Ni5Si (space group Cmmm), (010) surface, 10.2 Å film | PBEsol | E_surf 2.64 J m⁻²
Ti3Ru(110) (space group P4/mmm), film thickness 4.3 Å | HSE03 (remark: doubtful: it includes the strain energy of another functional's geometry) | E_surf 2.03 J m⁻²
orthorhombic zinc tin nitride(010) (space group Pna2_1), film thickness 10.1 Å | HSE06 (remark: doubtful: it includes the strain energy of another functional's geometry) | E_surf 1.60 J m⁻²
WMo2Cr (space group F-43m), (110) surface, 4.3 Å film | PBEsol+SOC (remark: doubtful: it includes the strain energy of another functional's geometry) | E_surf 3.17 J m⁻²
In3Ga2P5 (space group Imm2), (100) surface, 8.0 Å film | r2SCAN+D3(BJ)-ATM | E_surf 0.86 J m⁻²
Hf4IrAu(110) (space group P4/mmm), film thickness 9.1 Å | MS1 (remark: doubtful: it includes the strain energy of another functional's geometry) | E_surf 1.89 J m⁻²
KTe (dipotassium ditelluride) (space group P6_3/mmc), (11-20) slab, film thickness 13.9 Å | HSE06 | E_surf 0.23 J m⁻²
Cu2SnS3 (dicopper tin trisulfide) (space group Imm2), (010) slab, film thickness 5.7 Å | r2SCAN | E_surf 0.37 J m⁻²
CV2 (space group Pbcn), (001) surface, 12.5 Å film | r2SCAN+D3(BJ) | E_surf 3.86 J m⁻²
VMo4(010) (space group C2/m), film thickness 4.4 Å | rev-vdW-DF2 (remark: doubtful: it includes the strain energy of another functional's geometry) | E_surf 3.12 J m⁻²
BaAg2Sb2(110) (space group P4/nmm), film thickness 7.2 Å | r2SCAN | E_surf 0.60 J m⁻²
CrRh2 (space group Cmcm), (010) surface, 13.7 Å film | HSE12s (remark: doubtful: it includes the strain energy of another functional's geometry) | E_surf 2.85 J m⁻²
LiErS2(11-20) (space group R-3m), film thickness 3.9 Å | SevenNet-l3i5 (machine-learned potential) | E_surf 0.67 J m⁻²
TiBi2(101) (space group I4/mcm), film thickness 11.2 Å | MACE-MPA-0 (machine-learned potential) | E_surf 0.55 J m⁻²
Ti5In (space group Amm2), (010) surface, 8.8 Å film | r2SCAN+D3(BJ) | E_surf 2.16 J m⁻²
TiCo (space group Pnma), (100) surface, 5.2 Å film | optB88-vdW (remark: doubtful: it includes the strain energy of another functional's geometry) | E_surf 2.57 J m⁻²